Simulation summary

Compound, Symmetry, Case, Functional, Remark, Result
NiPdGe, P4/nmm, -, r2SCAN, -, resistivity rise at 300 K 0.35 % per K; resistivity at 77 K 2.1 μΩ cm; resistivity of 8nm wire along best of three axes at 300 K 48 μΩ cm; current weighted mean free path at 300 K 25 nm; Drude lifetime at 300 K 35 fs; electronic thermal conductivity by Wiedemann Franz at 300 K 63 W/(m K)
Heusler Ru2SnTi, -, temp. 600 K, r2SCAN, -, median free path (heat carriers) 15 nm; median speed (heat carriers) 2.5 km/s; median lifetime (heat carriers) 6.6 ps
KLi3B4O8, R-3, at 600 K, r2SCAN, -, median free path (heat carriers) 13 nm; median speed (heat carriers) 3.6 km/s; median lifetime (heat carriers) 2.7 ps
triclinic Ag6F2SSe, P1, -, r2SCAN + spin-orbit coupling, "The undoped crystal's own electrons and holes change the coefficient by 10 μV/K or more up to 10¹⁸ per cm³ at 600 K and up to 10¹⁹ at 900 K, and the second set's often at heavier doping and lower temperature too. Those values, of which some even have their sign reversed, hang on the gap, and on giving electrons and holes the same relaxation time. r2SCAN usually makes a gap too narrow. HSE06 gives these bands a gap of 1.28 eV", undoped conductivity over relaxation time (600 K) 0.0055 ×10¹⁸ per Ω m s; undoped conductivity over relaxation time (900 K) 0.10 ×10¹⁸ per Ω m s